Computed values

When a Si dangling bond (backed by three O) near the interface of SiO2 on Si(001) (3.1 Å into the amorphous SiO2 from interface 1, total charge 0, reaction: Si-Cl + H2O → Si-OH + HCl) is calculated with r2SCAN+rVV10 (remark: one path at one site in one model; the top is that of the reactants' approach, before the bond breaks; not checked against measurements), the energy of the transition state relative to the neutral passivated site alone and H2O in the gas is 0.34 eV.
When a near-interface Ga dangling bond with three N back-bonds at SiO2 on both polar faces of GaN (0.7 Å into the GaN from interface 1, the Ga face, (0001), of GaN against SiO2, total charge 0, reaction: among the atoms of Ga-H + H2O, a step that breaks Ga-H and O-H and forms Ga-O, Ga-H and H-H) is calculated with HISS (remark: one path at one site in one model; a more direct path may be much lower; not checked against measurements), the energy of the transition state relative to the neutral passivated site alone and H2O in the gas is -0.31 eV.
We ran HSE06 hybrid DFT on Si dangling bond with two Si and one O back bonds near the Si(001)/HfO2 interface (0.4 Å into the Si from interface 1, the upper (001) face of Si against HfO2, total charge 0, reaction: Si-H + H2O → Si-OH + H2) (remark: one path at one site in one model; not checked against measurements) and found that its energy of the transition state relative to the neutral passivated site alone and H2O in the gas is 1.59 eV and its energy of the final state relative to the neutral passivated site alone and H2O in the gas is -0.47 eV.